P-4m2 CdZnTe2(001) [zincblende (100)] on I-42d CdSnAs2(100), fit 3 was studied in r2SCAN+rVV10 (remark: not checked against measurements), where its VBO (film − the substrate) equals 0.18 eV and its CBO (film − the substrate) equals 1.29 eV.

a P6_3mc BeO(10-10)/P6_3/mmc Ru(10-10) stack was studied in r2SCAN+rVV10 (remark: this method missed its lab check), where its total (electronic + ionic) out-of-plane dielectric constant of the film equals 6.70.

a P4/nmm SrHBr(001)/I-42d ZnSnAs2(100) junction was studied in r2SCAN+rVV10 with HSE06 band edges, where its VBO (film − the substrate) equals -2.45 eV and its CBO (film − the substrate) equals 1.68 eV.

a R3c LiTaO3(11-20)/Fm-3m CaO(100) stack was studied in r2SCAN+rVV10, where its separation work equals 1.06 J/m2, its shortest distance across the interface equals 1.85 Å and its interface dipole barrier equals 1.44 eV.

Within r2SCAN+rVV10 with HSE06 band edges, P63/mmc MnAs(10-10) on Fm-3m Mg2Si(111) (remark: this method failed a lab check: a barrier's change between two metals on one substrate) is found to have a Schottky barrier Φn of 0.08 eV and a Schottky barrier Φp of 0.46 eV.

Within r2SCAN+rVV10, the MnCoTe4 homobilayer is found to have a normal stiffness of 88.1 GPa/nm, a ks of 15.7 GPa/nm and a gap between the layers' outermost nuclei of 2.919 Å.

Within r2SCAN+rVV10, Rh(111) on BaO(110) (rock salt structure) (remark: this method failed a lab check: a work of adhesion's change between two substrates) is found to have an ideal work of separation (W_sep) of 1.34 J/m2, a work of adhesion (capped at twice the metal surface energy) of 1.34 J/m2 and a Young contact angle θY of 120 deg.

Within DFT-r2SCAN, the GaN(0001)/YGa2 interface is found to have an interface energy per unit area of 1.25 J/m2.